First-principles data

Ru2TiSi (Fm-3m) by MS2 → ΔH_f -0.92 eV/atom
alpha-WCl6 by MS2 → ΔH_f -0.90 eV/atom [experiment: formation enthalpy = -602.5 kJ/mol (298 K)]
erlichmanite (OsS2) by GGA-PBEsol → ΔH_f -0.51 eV/atom [experiment: formation enthalpy = -34.9 kcal/mol (298 K)]
Ni3Ce7 (P6_3mc) by r²SCAN → ΔH_f -0.14 eV/atom